HSE06+SOC gives hole-type charge carriers in alpha-Al₂O₃ a Seebeck coefficient at 600 K (doping 1e+18 per cm³) of 831 μV/K, a Seebeck coefficient at 600 K (doping 1e+19 per cm³) of 633 μV/K, a Seebeck coefficient at 600 K (doping 1e+20 per cm³) of 435 μV/K and a Seebeck coefficient at 600 K (doping 1e+21 per cm³) of 242 μV/K. HSE06+SOC predicts that electrons in Al6C3N2 (space group R-3m) has a Seebeck coefficient at 600 K (doping 1e+18 per cm³) of -278 μV/K, a Seebeck coefficient at 600 K (doping 1e+19 per cm³) of -346 μV/K, a Seebeck coefficient at 600 K (doping 1e+20 per cm³) of -208 μV/K and a Seebeck coefficient at 600 K (doping 1e+21 per cm³) of -42 μV/K. HSE06+SOC gives conduction-band electrons in HfTi₃O₈ (space group P-1) (remark: The electrons are so heavy that they may hop rather than move in bands, which the calculation assumes) a Seebeck coefficient at 600 K (doping 1e+18 per cm³) of -822 μV/K, a Seebeck coefficient at 600 K (doping 1e+19 per cm³) of -623 μV/K, a Seebeck coefficient at 600 K (doping 1e+20 per cm³) of -425 μV/K and a Seebeck coefficient at 600 K (doping 1e+21 per cm³) of -228 μV/K. HSE06+SOC gives hole-type charge carriers in LaPdScSe₃ (space group P2₁/m) a Seebeck coefficient at 600 K (doping 1e+18 per cm³) of -30 μV/K, a Seebeck coefficient at 600 K (doping 1e+19 per cm³) of 179 μV/K, a Seebeck coefficient at 600 K (doping 1e+20 per cm³) of 156 μV/K and a Seebeck coefficient at 600 K (doping 1e+21 per cm³) of 17 μV/K.